Compound; Symmetry; Case; Method; ¹⁷O HFC principal value A_ii (lowest in magnitude) [MHz]; Oxygen-17 hyperfine interaction tensor eigenvalue with the middle absolute value [MHz]; Largest-magnitude principal value of the ¹⁷O hyperfine tensor [MHz]; Core contribution to the ¹⁷O Fermi contact term [MHz]
sapphire (alumina); -; nickel interstitial (Ni(i)), charge +2, spin 1, about S6 symmetry, nucleus: O with 4 Al at 1.90 to 2.08 Å and 1 Ni at 1.97 Å, 1.97 Å from the atom with the most spin, mean of 6 alike; HSE06; -13.9; -14.0; -34.2; 4.42
HfZrO4 (HZO); No. 7; pair made of a substitutional scandium impurity at the hafnium site and a substitutional tantalum impurity at the hafnium site (Sc(Hf)–Ta(Hf)), polar orthorhombic phase, Hf and Zr in alternate (001) planes, charge -1, spin 1/2, about C1 symmetry, nucleus: O with 1 Ta at 2.05 Å, 1 Zr at 2.13 Å and 1 Hf at 2.15 Å, 2.05 Å from the atom with the most spin; HSE06; -3.00; 6.96; 8.30; 0.85
monoclinic ZrO2; P21/c; Nb on Zr's site next to interstitial F, charge -1, spin 1/2, about C1 symmetry, nucleus: O with 1 Nb at 1.99 Å and 2 Zr at 2.07 to 2.08 Å, 1.99 Å from the atom with the most spin; HSE06; -3.85; 6.92; 8.75; 0.93
monoclinic hafnium oxide; No. 14; pair made of a substitutional carbon impurity at the oxygen site and a substitutional yttrium impurity at the hafnium site (C(O)–Y(Hf)), charge +2, spin 1/2, on the O site with 3 Hf at a mean 2.08 Å, about C1 symmetry, nucleus: O with 4 Hf at 2.12 to 2.28 Å, 2.56 Å from the atom with the most spin; HSE06; -6.44; -6.61; -14.6; 1.65